Simulation summary

Task: estimate the r2SCAN result for a Zn atom (bonded to 4 O; 3.44 Å from the defect) at an O vacancy holding two H (charge +2; as one H on metal and a hydroxyl; the missing O was bonded to 1 Ga and 3 Zn; nearest metals Ga at 1.7 Å, Zn at 2.1 Å, Zn at 2.1 Å, Zn at 2.3 Å and Zn at 3.4 Å) in amorphous Ga-Zn mixed oxide with a molar Ga-to-Zn ratio of 1:5 (remark: not checked against measurements; a learned potential made the glass; without the cell's charged background, about 0.2 eV higher per unit of positive charge; with the core hole its sign may differ).
Answer: initial-state Zn 1s binding-energy shift (relative to its element's mean in the defect-free film) -0.12 eV and initial-state Zn 1s binding-energy shift (relative to the same atom without the defect) 0.28 eV